crystal	space group	system	theory	remark	E_f [eV]
CaMgCu	P4/nmm	neutral C interstitial, 48-atom cell, from the pure elements	vdW-DF3-opt1	doubtful: it includes the strain energy of another functional's geometry	1.2